amorphous HfO2 with 6.7 OH per nm², diethylzinc adsorbed on a full inhibitor layer of (dimethylamino)trimethylsilane (bound by SiMe3(NMe2) + H* → SiC3H9* + C2H7N; 2.5 per nm²), less one molecule per cell,, 1.19 nm² cell by transition-state theory on rev-vdW-DF2//r2SCAN+rVV10 (remark: not checked against measurements; one patch of a glass that a learned potential made; with estimated vibrations) -> Arrhenius activation energy of molecular desorption (250 °C) 0.72 eV, log10 of the rate constant of molecular desorption in s⁻¹ (150 °C) 9.4, log10 of the rate constant of molecular desorption in s⁻¹ (250 °C) 11.1, log10 of the rate constant of molecular desorption in s⁻¹ (350 °C) 12.2
bare Ru(0001), bis(cyclopentadienyl)nickel adsorbed on a full inhibitor layer of aniline (bound by aniline → C6H6N* + ½ H2; 1.9 per nm²), 1.57 nm² cell by transition-state theory on rev-vdW-DF2//r2SCAN+rVV10 (remark: not checked against measurements; with estimated vibrations) -> Arrhenius activation energy of molecular desorption (250 °C) 0.63 eV, log10 of the rate constant of molecular desorption in s⁻¹ (150 °C) 9.1, log10 of the rate constant of molecular desorption in s⁻¹ (250 °C) 10.6, log10 of the rate constant of molecular desorption in s⁻¹ (350 °C) 11.6
clean Cu(111), H2O adsorbed on a full inhibitor layer of butyl(dimethylamino)dimethylsilane (bound by SiMe2(nBu)(NMe2) → SiC8H20N* + ½ H2; 1.3 per nm²), 1.48 nm² cell by transition-state theory on optB88-vdW//r2SCAN+rVV10 (remark: r2SCAN+rVV10 missed its lab check on layers' densities and losses) -> Arrhenius activation energy of molecular desorption (250 °C) 0.32 eV, log10 of the rate constant of molecular desorption in s⁻¹ (150 °C) 9.9, log10 of the rate constant of molecular desorption in s⁻¹ (250 °C) 10.6, log10 of the rate constant of molecular desorption in s⁻¹ (350 °C) 11.1, log10 of the rate constant of molecular desorption in s⁻¹ (450 °C) 11.4
clean TiN(100) surface, MoO2Cl2 adsorbed on a full inhibitor layer of benzaldehyde (bound by benzaldehyde → benzaldehyde*; 2.2 per nm²), 1.78 nm² cell by transition-state theory on optB88-vdW//r2SCAN+rVV10 (remark: not checked against measurements; its electronic state is in doubt; with estimated vibrations) -> Arrhenius activation energy of molecular desorption (400 °C) 1.61 eV, log10 of the rate constant of molecular desorption in s⁻¹ (250 °C) 3.6, log10 of the rate constant of molecular desorption in s⁻¹ (400 °C) 7.1, log10 of the rate constant of molecular desorption in s⁻¹ (550 °C) 9.2
Mo(110) surface covered by half a monolayer of oxygen on triply coordinated sites in a (2×1) pattern, bis(ethylcyclopentadienyl)ruthenium adsorbed, 1.12 nm² cell by transition-state theory on r2SCAN+rVV10 (remark: not checked against measurements) -> Arrhenius activation energy of molecular desorption (250 °C) 1.05 eV, log10 of the prefactor of molecular desorption in s⁻¹ (250 °C) 17.4, log10 of the rate constant of molecular desorption in s⁻¹ (150 °C) 4.9, log10 of the rate constant of molecular desorption in s⁻¹ (250 °C) 7.3, log10 of the rate constant of molecular desorption in s⁻¹ (350 °C) 8.9, log10 of the rate constant of molecular desorption in s⁻¹ (450 °C) 10.0
clean Pt(111), (1,3-cyclohexadiene)(p-cymene)ruthenium adsorbed, 1.07 nm² cell by transition-state theory on rev-vdW-DF2//r2SCAN+rVV10 (remark: this method missed its lab check on desorption; crowded by its periodic images; its electronic state is in doubt; the adsorbed molecule has a nearly broken bond) -> Arrhenius activation energy of molecular desorption (250 °C) 2.74 eV, log10 of the rate constant of molecular desorption in s⁻¹ (150 °C) -12.2, log10 of the rate constant of molecular desorption in s⁻¹ (250 °C) -6.0, log10 of the rate constant of molecular desorption in s⁻¹ (350 °C) -1.7, log10 of the rate constant of molecular desorption in s⁻¹ (450 °C) 1.3
(101) face of α-cristobalite (SiO$_2$) bearing 4.9 single silanol groups per square nanometer, tricarbonyl(trimethylenemethane)ruthenium adsorbed on a full inhibitor layer of (dimethylamino)trimethylsilane (bound by SiMe3(NMe2) + H* → SiC3H9* + C2H7N; 2.5 per nm²), less one molecule per cell,, 1.63 nm² cell by transition-state theory on HSE06-D3(BJ)//r2SCAN+rVV10 (remark: not checked against measurements; with estimated vibrations) -> Arrhenius activation energy of molecular desorption (250 °C) 0.66 eV, log10 of the rate constant of molecular desorption in s⁻¹ (150 °C) 9.7, log10 of the rate constant of molecular desorption in s⁻¹ (250 °C) 11.2, log10 of the rate constant of molecular desorption in s⁻¹ (350 °C) 12.2
clean W(110), MoCl5 adsorbed on a full inhibitor layer of pinacolborane (bound by HBpin → BC6H12O2* + ½ H2; 2.7 per nm²), less one molecule per cell,, 1.48 nm² cell by transition-state theory on optB88-vdW//r2SCAN+rVV10 (remark: not checked against measurements; with estimated vibrations) -> Arrhenius activation energy of molecular desorption (400 °C) 6.04 eV, log10 of the rate constant of molecular desorption in s⁻¹ (250 °C) -39.5, log10 of the rate constant of molecular desorption in s⁻¹ (400 °C) -26.5, log10 of the rate constant of molecular desorption in s⁻¹ (550 °C) -18.3
a-Al$_2$O$_3$ with an OH site density of 7.2 sites/nm², GaCl3 adsorbed on a full inhibitor layer of aniline (bound by aniline + OH* → C6H6N* + H2O; 4.5 per nm²), less one molecule per cell,, 1.11 nm² cell by transition-state theory on rev-vdW-DF2//r2SCAN+rVV10 (remark: not checked against measurements; it binds more strongly between the inhibitors; one patch of a glass that a learned potential made; rates may be too high at low temperature; the slab has a lower form; with estimated vibrations) -> Arrhenius activation energy of molecular desorption (250 °C) 1.03 eV, log10 of the rate constant of molecular desorption in s⁻¹ (150 °C) 6.2, log10 of the rate constant of molecular desorption in s⁻¹ (250 °C) 8.6, log10 of the rate constant of molecular desorption in s⁻¹ (350 °C) 10.1
amorphous MoO3 with 4.1 OH per nm² (a model of molybdenum's native oxide), bis(ethylcyclopentadienyl)ruthenium adsorbed on a full inhibitor layer of ethanol (bound by EtOH + OH* → C2H5O* + H2O; 3.4 per nm²), 1.46 nm² cell by transition-state theory on optB88-vdW//r2SCAN+rVV10 (remark: not checked against measurements; its electronic state is in doubt; one patch of a glass that a learned potential made; with estimated vibrations) -> Arrhenius activation energy of molecular desorption (250 °C) 1.26 eV, log10 of the rate constant of molecular desorption in s⁻¹ (150 °C) 3.2, log10 of the rate constant of molecular desorption in s⁻¹ (250 °C) 6.1, log10 of the rate constant of molecular desorption in s⁻¹ (350 °C) 8.0